- entrance-channel complex of the gas-phase Ti(CH$_{3}$O)$_{3}$Cl + CH$_{3}$OH → Ti(CH$_{3}$O)$_{4}$ + HCl protolysis, singlet: ωB97X-D3(BJ) interatomic distance R(Ti-Cl) for the bond cleaved during the reaction 2.31 Å, Mayer bond order for the titanium–chlorine bond that undergoes cleavage in the reaction 0.86, interatomic distance R(H-O) for the bond cleaved during the reaction 0.97 Å, Mayer bond order for the hydrogen–oxygen bond that undergoes cleavage in the reaction 0.94, d(Ti–O) for the bond formed by the reaction 2.23 Å, Mayer bond order of the Ti–O bond formed in the reaction 0.33
- insertion reaction Ti(CH$_{3}$)Cl$_{3}$ + SiCl$_{2}$ → Ti(SiCl$_{3}$)(CH$_{3}$)Cl$_{2}$ in the gas phase: ωB97X-D3(BJ) Ti···Cl separation in the product after cleavage of this bond 3.78 Å, Ti–Cl Mayer bond order in the product (broken bond) 0.04, length of the newly formed Ti–Si bond in the product 2.51 Å, MBO of the newly formed Ti–Si bond in the product 0.90, length of the newly formed Si–Cl bond in the product 2.04 Å, MBO of the newly formed Si–Cl bond in the product 1.19
- gas-phase ligand-exchange reaction Ti(CH$_{3}$)$_{2}$Cl$_{2}$ + Al(CH$_{3}$)$_{3}$ → Ti(CH$_{3}$)$_{3}$Cl + Al(CH$_{3}$)$_{2}$Cl: ωB97X-D3(BJ) R_Ti–Cl (reacting bond in reactant 1) 2.19 Å, Mayer bond order (MBO) of the reactive Ti–Cl bond in the first reactant 1.10, Ti partial charge in the first reactant (Hirshfeld scheme) 0.48 e, bond distance d(Al–C) (reactant 2, reacting bond) 1.96 Å, Al-C Mayer BO (reacting bond, reactant 2) 1.05, aluminum partial charge in reactant 2 (Hirshfeld scheme) 0.59 e
- association complex formed by Ti(CH$_{3}$)Cl$_{3}$ and AlH(CH$_{3}$)$_{2}$ in the gas phase before they exchange ligands to yield TiH(CH$_{3}$)Cl$_{2}$ and Al(CH$_{3}$)$_{2}$Cl, singlet: ωB97X-D3(BJ) interatomic distance R(Ti-Cl) for the bond cleaved during the reaction 2.17 Å, Mayer bond order for the titanium–chlorine bond that undergoes cleavage in the reaction 1.22, interatomic distance R(Al-H) for the bond cleaved during the reaction 1.66 Å, Mayer bond order for the aluminum–hydrogen bond that undergoes cleavage in the reaction 0.43, d(Ti–H) for the bond formed by the reaction 1.81 Å, Mayer bond order of the Ti–H bond formed in the reaction 0.51
- post-reactive complex in the gas-phase abstraction reaction of Ti(CH$_{3}$)Cl$_{3}$ with SiH$_{3}$ to give Ti(CH$_{3}$)Cl$_{2}$ and SiH$_{3}$Cl, doublet: ωB97X-D3(BJ) interatomic distance R(Ti-Cl) for the bond cleaved during the reaction 2.49 Å, Mayer bond order for the titanium–chlorine bond that undergoes cleavage in the reaction 0.40, d(Si–Cl) for the bond formed by the reaction 2.12 Å, Mayer bond order of the Si–Cl bond formed in the reaction 0.90